HSE06 on r2SCAN+rVV10 geometries predicts that aluminum and niobium co-doped HfO2, monoclinic P21/c polymorph, 6.25% and 6.25% of cation sites respectively (clamped to the polar phase's (001) plane at 0% biaxial strain, in its own lowest orientation, one quasi-random Hf28Al2Nb2O64 cell) (remark: not checked against measurements) has a highest filled level relative to the polar Pca21 film's (aligned at the anions) of -0.04 eV and a lowest empty level relative to the polar Pca21 film's (aligned at the anions) of -0.06 eV.
r2SCAN on HSE06 geometries gives Al on Zr's site next to Y on Zr's site in HfZrO4 (space group Pc) (polar orthorhombic phase, Hf and Zr in alternate (001) planes, charge -1, spin 1/2, about C1 symmetry, nucleus: Hf with 7 O at 2.03 to 2.30 Å, 2.3 Å from the atom with the most spin) (remark: this charge is never the stable one; the isotropic part lacks core polarization) an isotropic ¹⁷⁷Hf hyperfine coupling a of -9.66 MHz and an axial ¹⁷⁷Hf hyperfine coupling b (A∥ = a + 2b) of -0.24 MHz.
RPBE on r2SCAN geometries gives osmium on the nitrogen site in cubic ZrN (space group Fm-3m) (rich limits set by the pure elements or spontaneous vacancies, ignoring other compounds) (remark: not checked against measurements) a solution energy (Zr-rich, Os from bulk Os) of 4.60 eV and a solution energy (N-rich, Os from bulk Os) of 6.57 eV.
r2SCAN+rVV10 on rescaled rev-vdW-DF2 geometries predicts that one zirconium atom incorporated on the silicon sublattice of CoSi at 3.0 Å below the Co/Si-terminated (100) face (remark: the same calculation in rev-vdW-DF2 missed its lab check on pure metals; the slab may have a lower magnetic state; the clean slab may be magnetic) has a substitution energy (Zr taken from solid Zr, Si returned to solid Si) of 1.47 eV.